Computed values

Compound & Space group & System & Functional & Result \\
\hline
MnNb₇S₁₆ (manganese niobium sulfide) & Pmma & - & DFT-HSE06 & theoretical bandgap energy 0.00 eV \\
Mg₃RuW₄O₁₆ (magnesium ruthenium tungsten oxide) & P2/c & (010) slab, on: cation & r2SCAN+U & E_ads (CO, metal/metalloid ion site) -2.74 eV; E_ads (H₂O, metal/metalloid ion site) -1.35 eV; adsorption energy difference (CO minus H₂O) at a metal or metalloid cation site -1.40 eV \\
NiMgGeO₄ & Imma & - & DFT-r2SCAN & bulk modulus B 193 GPa \\
In₈Rh₈RuNi₇Mg₈ & I-4m2 & - & DFT-r2SCAN & density ρ 8.44 g cm⁻³; energy above the convex hull of competing phases 19 meV per atom; E_coh per atom 3.98 eV per atom; density of states at the Fermi level 0.33 per eV per atom \\
ordered NiCuGa₀.₂₅Al₁.₇₅ & P-43m & - & DFT-r2SCAN & shear modulus of elasticity 68 GPa; Young's modulus 178 GPa \\
CuAl₂O₄H & P2₁/c & - & r2SCAN+D4 & cell volume per atom 8.8 Å³/atom \\
La2PS & R-3m & - & DFT-r2SCAN & formation energy per atom -2.16 eV per atom \\
MnAl & C2/m & elements: metals & DFT-r2SCAN & formation energy E_f of the most favorable swap defect between two different elements 0.43 eV \\